Crystal  Symmetry  Method  Remark  ω_max(Γ) [1/cm]
Ir₂HfY  P4/mmm, no. 123  PET-OMAD-S (machine-learned potential)  without LO-TO splitting  194
MoTa₃Si₂  Fmm2, no. 42  PET-OMat-S (machine-learned potential)  without LO-TO splitting  422
MoZrHf  I4mm, no. 107  PBEsol  without LO-TO splitting  187
Cu₂Ni₃Ru  P3m1, no. 156  PBEsol  without LO-TO splitting  293
Sr₄Ba₃  I4/mmm, no. 139  PET-MAD-S 1.6 (machine-learned potential)  without LO-TO splitting  95
RbScTe2  P63/mmc  PBEsol  without LO-TO splitting  243
Ni7Al3  C2/m  MACE-MPA-0 (machine-learned potential)  without LO-TO splitting  332
CaPtCuGa2  P4/nmm  PET-OMat-S (machine-learned potential)  without LO-TO splitting  212
Al₆Pd₅  C2/m, no. 12  PBEsol  doubtful: it relaxed to a cell whose proportions differ from the given one's by over 8%; without LO-TO splitting  343
In₂CuPd₈  C2/m, no. 12  SevenNet-l3i5 (machine-learned potential)  without LO-TO splitting  183
BiAu₂Y₂  P4/mbm, no. 127  PBEsol  without LO-TO splitting  171
AgPtY₂  P4/mmm, no. 123  PBEsol  without LO-TO splitting  184
CoNbTi₂  P4/mmm, no. 123  PET-OMat-S (machine-learned potential)  without LO-TO splitting  268
YBiO2I2  P4mm  BEEF-vdW  without LO-TO splitting  455
Zn₆AgPd₂  P6̄2m, no. 189  PBEsol  without LO-TO splitting  204
Co₇Ge₃  C2/m, no. 12  MACE-MPA-0 (machine-learned potential)  without LO-TO splitting  274
InAu₂SbBi₂  R3m, no. 160  PET-OMat-S (machine-learned potential)  without LO-TO splitting  116
Y₆SiTe₃S₂  C2/m, no. 12  PET-OMat-S (machine-learned potential)  without LO-TO splitting  331
Ba2YO3F  P4/nmm  SevenNet-0 (machine-learned potential)  without LO-TO splitting  534
NiPt₂CoFe₄  P4mm, no. 99  MACE-MPA-0 (machine-learned potential)  without LO-TO splitting  237
CuPd₃Pt₂  P4/mmm, no. 123  PET-MAD-S 1.6 (machine-learned potential)  without LO-TO splitting  226
TaNb4CN4  I4mm  SevenNet-l3i5 (machine-learned potential)  without LO-TO splitting  593
Pt₂YLa  Amm2, no. 38  PET-OMAD-S (machine-learned potential)  without LO-TO splitting  154
Mo₂Nb₂CN₃  P2/m, no. 10  PET-MAD-S 1.6 (machine-learned potential)  without LO-TO splitting  667
CoIrGe₂  P4/mmm, no. 123  PBEsol  without LO-TO splitting  240
PtSn₂HfSe₈  Cm, no. 8  PET-OMAD-S+D3(BJ) (machine-learned potential)  without LO-TO splitting  244
AlPdIrZr  F4̄3m, no. 216  PET-OMat-S (machine-learned potential)  without LO-TO splitting  245
BiPd₇Te₂  I4/mmm, no. 139  PBEsol  without LO-TO splitting  193
Co₂La₄Mg₃  P2/m, no. 10  SevenNet-l3i5 (machine-learned potential)  without LO-TO splitting  239
V₃CaO₈  C2/m, no. 12  PBEsol  without LO-TO splitting  956
Zr₂ScMg  P4mm, no. 99  PBEsol  without LO-TO splitting  233
Sc3Pt2In  P4/mmm  PBEsol  without LO-TO splitting  279